{"formula": "AgIn6Sn intermetallic", "sg": "P-1, No. 2", "xc": "r²SCAN", "states at the Fermi level [per eV per atom]": 0.41}
{"formula": "Ca6MgIn3 intermetallic", "sg": "P2_1/m, No. 11", "xc": "r²SCAN", "states at the Fermi level [per eV per atom]": 0.41}
{"formula": "Th3P4-type Pa3As4", "xc": "r²SCAN", "states at the Fermi level [per eV per atom]": 1.31}
{"formula": "Ni3Pt4Al intermetallic", "sg": "I4/mmm, No. 139", "xc": "r²SCAN", "states at the Fermi level [per eV per atom]": 0.79}
{"formula": "NbMo4 intermetallic", "sg": "C2/m, No. 12", "xc": "r²SCAN", "states at the Fermi level [per eV per atom]": 0.49}
{"formula": "Zr2Pd9Sn", "sg": "P4/mmm", "xc": "r²SCAN", "states at the Fermi level [per eV per atom]": 0.17}
{"formula": "zirconium vanadium nickel arsenide (ZrV2Ni4As4)", "sg": "Pm, No. 6", "xc": "r²SCAN", "states at the Fermi level [per eV per atom]": 0.37}
{"formula": "Mg4ZrPt15 intermetallic", "sg": "P4/mmm, No. 123", "xc": "r²SCAN", "states at the Fermi level [per eV per atom]": 0.82}
{"formula": "Sr2NiCu3 intermetallic", "sg": "Fmmm, No. 69", "xc": "r²SCAN", "states at the Fermi level [per eV per atom]": 0.42}
{"formula": "Sr2Cu2Zn3 intermetallic", "sg": "C2/m, No. 12", "xc": "r²SCAN", "states at the Fermi level [per eV per atom]": 0.50}
{"formula": "LaPd2Bi intermetallic", "sg": "P6_3/mmc, No. 194", "xc": "r²SCAN", "states at the Fermi level [per eV per atom]": 0.44}
{"formula": "strontium silver manganese telluride (SrAgMnTe3)", "sg": "P2_1/m, No. 11", "xc": "r2SCAN+rVV10", "states at the Fermi level [per eV per atom]": 0.47}
{"formula": "Y10RuZn3", "sg": "P63/mmc", "xc": "r²SCAN", "states at the Fermi level [per eV per atom]": 0.78}
{"formula": "Ti4MnPd3 intermetallic", "sg": "P4/mmm, No. 123", "xc": "r²SCAN", "states at the Fermi level [per eV per atom]": 0.73}
{"formula": "ZrTiPdAu intermetallic", "sg": "P4mm, No. 99", "xc": "r²SCAN", "states at the Fermi level [per eV per atom]": 0.51}
{"formula": "LaFeAl9 intermetallic", "sg": "P6_3/mmc, No. 194", "xc": "r²SCAN", "states at the Fermi level [per eV per atom]": 0.43}
{"formula": "Ni3Si (trinickel silicide)", "sg": "I4/mmm, No. 139", "xc": "r²SCAN", "states at the Fermi level [per eV per atom]": 0.50}
{"formula": "yttrium chromium boride (YCrB4)", "sg": "Pbam, No. 55", "xc": "r²SCAN", "states at the Fermi level [per eV per atom]": 0.039}
{"formula": "CaLa2Pt2", "sg": "P4/mbm", "xc": "r²SCAN", "states at the Fermi level [per eV per atom]": 0.77}
{"formula": "YMg5Pd6", "sg": "P2/m", "xc": "r²SCAN", "states at the Fermi level [per eV per atom]": 0.41}
{"formula": "SrAuIn intermetallic", "sg": "Pnma, No. 62", "xc": "r²SCAN", "states at the Fermi level [per eV per atom]": 0.40}
{"formula": "Lu2CoGa3 intermetallic", "sg": "P-3m1, No. 164", "xc": "r²SCAN", "states at the Fermi level [per eV per atom]": 0.28}
{"formula": "VMnRu4Si2", "sg": "R-3m", "xc": "r²SCAN", "states at the Fermi level [per eV per atom]": 0.34}
{"formula": "Pu2Rh3Al intermetallic", "sg": "R-3m, No. 166", "xc": "r²SCAN", "states at the Fermi level [per eV per atom]": 0.64}